Calculated properties

r²SCAN run on CuFeS2 (copper iron disulfide) [R3m] finished: ΔHf = -0.47 eV per atom; vs experiment: CuFeS2 (chalcopyrite, I-42d): formation enthalpy = -194.9 kJ/mol, or -0.505 eV/atom (298.15 K)
r2SCAN+rVV10 run on Ni(NH3)2I2 [C2/m] finished: ΔHf = -0.44 eV per atom; vs experiment: Ni(NH3)2I2 (phase not stated): formation enthalpy = -350 kJ/mol (single crystal)